DFT results

Cu in Fm-3m, Si_Cu–F_Cu defect pair, 108-site supercell, 3.08 Å apart, on lattice sites 2.53 Å apart, sharing no host neighbours
functional: PBEsol on rescaled r2SCAN geometries
remark: the same calculation in r2SCAN missed its lab check on indium's pairs in Cu and Ag
pair binding energy (positive when binding is favorable): 0.104 eV

one Pd atom on free-standing pristine monolayer 1T-ZrS2
functional: r2SCAN+rVV10
remark: this method missed its lab check
depth of the deepest binding site below the free-atom energy (positive if bound): 3.95 eV
energy at the most stable site relative to bulk Pd: 0.49 eV

one Mo atom on free-standing monolayer 1H-MoS2 with a vacancy of one Mo and all its six S neighbours
functional: rev-vdW-DF2 on r2SCAN+rVV10 geometries
remark: the same calculation in r2SCAN+rVV10 missed its lab check; the empty opening is metastable
depth of the deepest binding site below the free-atom energy (positive if bound): 7.51 eV
energy of the transition state for crossing the sheet, with the free atom as zero: -6.81 eV
lowest-energy-site energy with respect to an adatom on the pristine monolayer: -5.80 eV
saddle-point energy for permeation through the sheet, relative to an adatom on the pristine sheet: -5.10 eV

Ta single atom on free-standing 1L h-BN with a four-atom vacancy cluster (one N plus three neighbours) whose 6 rim atoms are substituted by O
functional: RPBE on r2SCAN+rVV10 geometries
remark: the same calculation in r2SCAN+rVV10 missed its lab check
depth of the deepest binding site below the free-atom energy (positive if bound): 0.28 eV
energy of the transition state for crossing the sheet, with the free atom as zero: 0.64 eV
lowest-energy-site energy with respect to an adatom on the pristine monolayer: -0.18 eV
saddle-point energy for permeation through the sheet, relative to an adatom on the pristine sheet: 0.74 eV

single Re atom on free-standing monolayer 1H-MoS2 with one S of the top layer substituted by O
functional: RPBE on r2SCAN+rVV10 geometries
remark: the same calculation in r2SCAN+rVV10 missed its lab check; a second code binds it more weakly
depth of the deepest binding site below the free-atom energy (positive if bound): 2.50 eV
energy of the transition state for crossing the sheet, with the free atom as zero: 0.77 eV

single Nb atom on freestanding 1H-MoS2 monolayer with an S divacancy formed by removing the top and bottom S atoms of one column
functional: RPBE on r2SCAN+rVV10 geometries
remark: the same calculation in r2SCAN+rVV10 missed its lab check
depth of the deepest binding site below the free-atom energy (positive if bound): 4.81 eV
energy of the transition state for crossing the sheet, with the free atom as zero: -1.13 eV
lowest-energy-site energy with respect to an adatom on the pristine monolayer: -2.65 eV
saddle-point energy for permeation through the sheet, relative to an adatom on the pristine sheet: 1.02 eV

one scandium atom on a free-standing graphene sheet with a four-atom vacancy (a carbon atom and its three bonded neighbours removed)
functional: rev-vdW-DF2 on r2SCAN+rVV10 geometries
remark: the same calculation in r2SCAN+rVV10 missed its lab check
depth of the deepest binding site below the free-atom energy (positive if bound): 5.10 eV
energy of the transition state for crossing the sheet, with the free atom as zero: -4.12 eV
lowest-energy-site energy with respect to an adatom on the pristine monolayer: -3.55 eV
saddle-point energy for permeation through the sheet, relative to an adatom on the pristine sheet: -2.57 eV

one Li atom on free-standing monolayer 1H-MoS2 with O substituting both S atoms of one column
functional: r2SCAN+rVV10
remark: this method missed its lab check
depth of the deepest binding site below the free-atom energy (positive if bound): 2.37 eV
energy of the transition state for crossing the sheet, with the free atom as zero: 3.04 eV
energy at the most stable site relative to bulk Li: -0.75 eV
energy relative to bulk Li at the transition state for passing through: 4.67 eV
lowest-energy-site energy with respect to an adatom on the pristine monolayer: -0.47 eV
saddle-point energy for permeation through the sheet, relative to an adatom on the pristine sheet: 4.95 eV

single Pd atom on free-standing monolayer 1H-WSe2 with one Se of the top layer substituted by O
functional: r2SCAN+rVV10
remark: this method missed its lab check
depth of the deepest binding site below the free-atom energy (positive if bound): 2.27 eV
energy of the transition state for crossing the sheet, with the free atom as zero: 1.36 eV
energy at the most stable site relative to bulk Pd: 2.17 eV
energy relative to bulk Pd at the transition state for passing through: 5.79 eV
lowest-energy-site energy with respect to an adatom on the pristine monolayer: -0.01 eV
saddle-point energy for permeation through the sheet, relative to an adatom on the pristine sheet: 3.61 eV

single K atom on freestanding 1H-MoS2 monolayer with an S divacancy formed by removing the top and bottom S atoms of one column
functional: r2SCAN+rVV10
remark: this method missed its lab check
depth of the deepest binding site below the free-atom energy (positive if bound): 2.97 eV
energy of the transition state for crossing the sheet, with the free atom as zero: 4.82 eV
energy at the most stable site relative to bulk K: -2.05 eV
energy relative to bulk K at the transition state for passing through: 5.74 eV
lowest-energy-site energy with respect to an adatom on the pristine monolayer: -1.03 eV
saddle-point energy for permeation through the sheet, relative to an adatom on the pristine sheet: 6.76 eV

single Li atom on free-standing monolayer 1H-WS2 with one S of the top layer substituted by O
functional: r2SCAN+rVV10
remark: this method missed its lab check
depth of the deepest binding site below the free-atom energy (positive if bound): 1.84 eV
energy of the transition state for crossing the sheet, with the free atom as zero: 3.56 eV
energy at the most stable site relative to bulk Li: -0.22 eV
energy relative to bulk Li at the transition state for passing through: 5.18 eV
lowest-energy-site energy with respect to an adatom on the pristine monolayer: -0.39 eV
saddle-point energy for permeation through the sheet, relative to an adatom on the pristine sheet: 5.01 eV

Ir in Fm-3m, substitutional-interstitial Cu-C pair (Cu on the Ir site), 108-site supercell
functional: r²SCAN
remark: not checked against measurements
binding energy Eb in the most energetically favorable arrangement identified (positive values indicate attraction): 0.429 eV

individual Bi atom on a free-standing 1H-WS2 membrane with a hole of one W atom and the six S atoms bonded to it
functional: rev-vdW-DF2 on r2SCAN+rVV10 geometries
remark: the same calculation in r2SCAN+rVV10 missed its lab check; the empty opening is metastable
depth of the deepest binding site below the free-atom energy (positive if bound): 6.76 eV
lowest-energy-site energy with respect to an adatom on the pristine monolayer: -6.43 eV

one Pt atom on free-standing monolayer h-BN with a single B vacancy, at 4% biaxial tension
functional: r2SCAN+rVV10
remark: this method missed its lab check
depth of the deepest binding site below the free-atom energy (positive if bound): 7.36 eV
energy of the transition state for crossing the sheet, with the free atom as zero: -6.63 eV
energy at the most stable site relative to bulk Pt: -1.25 eV
energy relative to bulk Pt at the transition state for passing through: -0.52 eV
lowest-energy-site energy with respect to an adatom on the pristine monolayer: -5.35 eV
saddle-point energy for permeation through the sheet, relative to an adatom on the pristine sheet: -4.62 eV

Mn adatom on free-standing DV-graphene with 4 rim C atoms exchanged for O
functional: rev-vdW-DF2 on r2SCAN+rVV10 geometries
remark: the same calculation in r2SCAN+rVV10 missed its lab check
depth of the deepest binding site below the free-atom energy (positive if bound): 0.89 eV
energy of the transition state for crossing the sheet, with the free atom as zero: -0.19 eV
lowest-energy-site energy with respect to an adatom on the pristine monolayer: -0.69 eV
saddle-point energy for permeation through the sheet, relative to an adatom on the pristine sheet: 0.01 eV

Ru in P6_3/mmc, complex of two titanium atoms replacing two ruthenium atoms, 96-site supercell, 2.83 Å apart, on lattice sites 2.71 Å apart, sharing 4 host neighbours
functional: r²SCAN
remark: this method missed its lab check on indium's pairs in Cu and Ag
pair binding energy (positive when binding is favorable): -0.322 eV

free-standing monolayer 1H-MoS2 with one Re_Mo substitutional defect and one adsorbed Cu atom
functional: HSE06+rVV10 on r2SCAN+rVV10 geometries
remark: the same calculation in r2SCAN+rVV10 missed its lab check
depth of the deepest binding site below the free-atom energy (positive if bound): 1.55 eV
energy of the transition state for crossing the sheet, with the free atom as zero: 1.87 eV
lowest-energy-site energy with respect to an adatom on the pristine monolayer: -0.17 eV
saddle-point energy for permeation through the sheet, relative to an adatom on the pristine sheet: 3.24 eV

single Ru adatom on a free-standing pristine InSe monolayer
functional: RPBE on r2SCAN+rVV10 geometries
remark: the same calculation in r2SCAN+rVV10 missed its lab check
depth of the deepest binding site below the free-atom energy (positive if bound): 3.87 eV

Cr adatom on free-standing single-layer hexagonal BN with a four-atom vacancy (one N plus its three nearest neighbours) whose 6 rim atoms are singly H-terminated
functional: rev-vdW-DF2 on r2SCAN+rVV10 geometries
remark: the same calculation in r2SCAN+rVV10 missed its lab check
depth of the deepest binding site below the free-atom energy (positive if bound): 0.29 eV
energy of the transition state for crossing the sheet, with the free atom as zero: 0.76 eV
lowest-energy-site energy with respect to an adatom on the pristine monolayer: -0.05 eV
saddle-point energy for permeation through the sheet, relative to an adatom on the pristine sheet: 1.01 eV

Na adatom on free-standing single-layer hexagonal BN with a four-atom vacancy (one N plus its three nearest neighbours) whose 6 rim atoms are singly H-terminated
functional: HSE06+rVV10 on r2SCAN+rVV10 geometries
remark: the same calculation in r2SCAN+rVV10 missed its lab check
depth of the deepest binding site below the free-atom energy (positive if bound): 0.18 eV
energy of the transition state for crossing the sheet, with the free atom as zero: 1.16 eV
lowest-energy-site energy with respect to an adatom on the pristine monolayer: -0.04 eV
saddle-point energy for permeation through the sheet, relative to an adatom on the pristine sheet: 1.30 eV

one Pb atom on free-standing monolayer h-BN with a four-atom hole (one B and its three neighbours)
functional: HSE06+rVV10 on r2SCAN+rVV10 geometries
remark: the same calculation in r2SCAN+rVV10 missed its lab check
depth of the deepest binding site below the free-atom energy (positive if bound): 0.96 eV
lowest-energy-site energy with respect to an adatom on the pristine monolayer: -0.45 eV

one Ir atom on free-standing graphene with a six-atom hole (one ring)
functional: r2SCAN+rVV10
remark: this method missed its lab check
depth of the deepest binding site below the free-atom energy (positive if bound): 8.29 eV
energy at the most stable site relative to bulk Ir: -0.71 eV
lowest-energy-site energy with respect to an adatom on the pristine monolayer: -7.10 eV

one Ni atom on free-standing monolayer 1H-MoS2 with Nb in place of one Mo
functional: r2SCAN+rVV10
remark: this method missed its lab check
depth of the deepest binding site below the free-atom energy (positive if bound): 3.83 eV
energy at the most stable site relative to bulk Ni: 1.02 eV
lowest-energy-site energy with respect to an adatom on the pristine monolayer: -0.56 eV

one Ti atom on free-standing monolayer 1H-MoS2 with two S vacancies, one in each face and as close as they can be, at 6% biaxial tension
functional: HSE06+rVV10 on r2SCAN+rVV10 geometries
remark: the same calculation in r2SCAN+rVV10 missed its lab check
depth of the deepest binding site below the free-atom energy (positive if bound): 6.30 eV
lowest-energy-site energy with respect to an adatom on the pristine monolayer: -2.56 eV

single Pd atom on freestanding 1H-MoS2 monolayer with an S divacancy formed by removing the top and bottom S atoms of one column
functional: rev-vdW-DF2 on r2SCAN+rVV10 geometries
remark: the same calculation in r2SCAN+rVV10 missed its lab check
depth of the deepest binding site below the free-atom energy (positive if bound): 3.98 eV
energy of the transition state for crossing the sheet, with the free atom as zero: -0.25 eV
lowest-energy-site energy with respect to an adatom on the pristine monolayer: -1.64 eV
saddle-point energy for permeation through the sheet, relative to an adatom on the pristine sheet: 2.10 eV

one Ir atom on free-standing pristine monolayer h-BN, at 6% biaxial tension
functional: RPBE on r2SCAN+rVV10 geometries
remark: the same calculation in r2SCAN+rVV10 missed its lab check
depth of the deepest binding site below the free-atom energy (positive if bound): 0.96 eV
energy of the transition state for crossing the sheet, with the free atom as zero: 1.76 eV

single Ir atom on Te-deficient freestanding monolayer 1H-MoTe2, one Te atom removed from the top surface
functional: r2SCAN+rVV10
remark: this method missed its lab check
depth of the deepest binding site below the free-atom energy (positive if bound): 6.66 eV
energy of the transition state for crossing the sheet, with the free atom as zero: -3.48 eV
energy at the most stable site relative to bulk Ir: 0.92 eV
energy relative to bulk Ir at the transition state for passing through: 4.11 eV
lowest-energy-site energy with respect to an adatom on the pristine monolayer: -3.21 eV
saddle-point energy for permeation through the sheet, relative to an adatom on the pristine sheet: -0.03 eV

one Sr atom on free-standing monolayer 1T-SnS2 with one S vacancy in the upper face
functional: RPBE on r2SCAN+rVV10 geometries
remark: the same calculation in r2SCAN+rVV10 missed its lab check
depth of the deepest binding site below the free-atom energy (positive if bound): 4.26 eV
lowest-energy-site energy with respect to an adatom on the pristine monolayer: -1.15 eV

Y adatom on pristine freestanding monolayer h-BN
functional: rev-vdW-DF2 on r2SCAN+rVV10 geometries
remark: the same calculation in r2SCAN+rVV10 missed its lab check
depth of the deepest binding site below the free-atom energy (positive if bound): 0.57 eV
energy of the transition state for crossing the sheet, with the free atom as zero: 5.29 eV

Pd (single atom) / free-standing 1L h-BN with divacancy
functional: HSE06+rVV10 on r2SCAN+rVV10 geometries
remark: the same calculation in r2SCAN+rVV10 missed its lab check
depth of the deepest binding site below the free-atom energy (positive if bound): 5.77 eV
energy of the transition state for crossing the sheet, with the free atom as zero: -5.02 eV
lowest-energy-site energy with respect to an adatom on the pristine monolayer: -4.78 eV
saddle-point energy for permeation through the sheet, relative to an adatom on the pristine sheet: -4.03 eV

Al2Cu in I4/mcm, substitutional-interstitial Ti-C pair (Ti on the Al site), θ phase structure, 96-site supercell, 2.07 Å apart, sharing 3 host neighbours, C beside 4 Al
functional: PBEsol on rescaled r2SCAN geometries
remark: not checked against measurements; the interaction reaches far, so further shells and periodic images may matter; may not be converged with the k-mesh
pair binding energy (positive when binding is favorable): 0.157 eV

Al in Fm-3m, pair of nitrogen interstitials, 108-site supercell, 2.55 Å apart, sharing 2 host neighbours, each N beside 4 Al
functional: RPBE on rescaled r2SCAN geometries
remark: not checked against measurements; takes r2SCAN's k-mesh correction, which is too large for this functional; the interaction reaches far, so further shells and periodic images may matter
pair binding energy (positive when binding is favorable): -0.321 eV